Compound  Symmetry  System  Theory  Remark  Result
Sn3Si2Ge  #8  -  r2SCAN+D3(BJ)  -  computed band-gap energy 0.49 eV
KNCO  #160  -  DFT (r2SCAN)  -  wavenumber of the lowest-lying optical phonon at the Brillouin zone centre (negative if imaginary) 123.0 cm⁻¹
PdCo2Si2  #127  -  SevenNet-0 (machine-learned potential)  -  bulk elastic modulus 199 GPa
ordered MgSi0.5Ge0.5As2  #82  -  DFT (r2SCAN)  -  wavenumber of the lowest-lying optical phonon at the Brillouin zone centre (negative if imaginary) 81.32 cm⁻¹
gadolinium vanadate (GdVO4)  #125  -1% uniaxial strain along [110]  PBEsol+U  -  computed band-gap energy 2.42 eV
Cd5HgSe4Te2  P3m1  -  GAM  -  wavenumber of the lowest-lying optical phonon at the Brillouin zone centre (negative if imaginary) 15.99 cm⁻¹
Lu2Ba3O7  #139  -  DFT-PBEsol  -  computed band-gap energy 0.00 eV
Zn5MgTeSSe4  #8  -  MACE-MPA-0+D3(BJ) (machine-learned potential)  -  ΔE_f -0.72 eV atom⁻¹
ordered MoS1.25Se0.75  #156  -  r2SCAN+D3(BJ)  -  ΔE_f -0.94 eV atom⁻¹
NbCr  #221  -  DFT (LDA)  -  atomic volume 14.1 Å³/atom
ScCaSeS  #160  -  PET-MAD-S 1.6 (machine-learned potential)  -  ΔE_f -2.12 eV atom⁻¹
IrGe  #166  -  DFT-PBEsol  -  average DOS within approximately ±0.2 eV of the Fermi level 0.480 states/eV per atom; average Fermi velocity 6.260 10⁵ m/s; Voigt–Reuss–Hill shear modulus 27.70 GPa; VRH Young's modulus 79.23 GPa; elastic stiffness constant C11 247.5 GPa; elastic stiffness constant C12 200.3 GPa
Al5P4As  I-4m2  at 1 GPa  DD-RSH-CAM  -  computed band-gap energy 2.36 eV
NiAs-type aluminum arsenide  #194  -1% uniaxial strain along [0001]  DFT-PBEsol  -  wavenumber of the lowest-lying optical phonon at the Brillouin zone centre (negative if imaginary) 161.5 cm⁻¹
SnInScSrO6  #146  -  r2SCAN+D3(BJ)-ATM  -  computed band-gap energy 3.18 eV
Ga2InN3  #119  +3% uniaxial strain along [001]  DFT (r2SCAN)  -  atomic volume 12.8 Å³/atom
NbRhGe  F-43m  +1% uniaxial strain along [110]  DFT (LDA)  -  strain energy per atom 1.106 meV atom⁻¹; tension-positive uniaxial stress 2.174 GPa
ordered Rh2NiAl0.5In2.5  #139  -  DFT-PBEsol  -  ΔE_f -0.40 eV atom⁻¹
IrRbS2  #160  -  DFT-PBEsol  without LO-TO splitting  top zone-centre optical mode 344 cm⁻¹
RuAs4  #2  -  DFT (LDA)  doubtful: it includes the strain energy of another functional's geometry  ΔE_f -0.19 eV atom⁻¹
Cu2MgBaP2  #164  -  PET-MAD-S 1.6 (machine-learned potential)  -  bulk elastic modulus 75 GPa
Cd3Sc3Bi3SeS2  Cm  -  DFT (LDA)  -  average DOS within approximately ±0.4 eV of the Fermi level 0.442 states/eV per atom
RuSrP  #129  -1.6% biaxial strain in the (001) plane  DFT (r2SCAN)  -  atomic volume 24.0 Å³/atom
Sc3InN4  Pmmm  +2.4% biaxial strain in the (010) plane, other dimensions held  DFT-PBEsol  -  wavenumber of the lowest-lying optical phonon at the Brillouin zone centre (negative if imaginary) 103.9 cm⁻¹
CdNaTlO2  #12  -  B3LYP  -  computed lowest direct bandgap 2.436 eV
tricalcium tungstate (Ca3WO6)  #12  +1.5% uniaxial strain along [100]  DFT-PBEsol  -  strain energy per atom 1.694 meV atom⁻¹; tension-positive uniaxial stress 2.784 GPa
TaAs2  P6422  -  PET-OMat-S (machine-learned potential)  -  atomic volume 17.0 Å³/atom
B2PAs  #115  +1.5% biaxial strain in the (100) plane, other dimensions held  GFN1-xTB (tight binding)  -  strain energy per atom 6.930 meV atom⁻¹; average in-plane stress (σ_xx + σ_yy)/2 (tensile > 0) 5.708 GPa
MgHg3O4  Cmmm  -  DFT (r2SCAN)  -  ΔE_f -0.85 eV atom⁻¹
WTi4C4  #87  -  DFT-PBEsol  -  ΔE_f -0.78 eV atom⁻¹
ordered LaSb0.5As0.5  #166  -  DFT (LDA)  -  atomic volume 30.3 Å³/atom
Zn3Al  R-3m  -  DFT (r2SCAN)  doubtful  average DOS within approximately ±0.2 eV of the Fermi level 0.248 states/eV per atom; average Fermi velocity 12.01 10⁵ m/s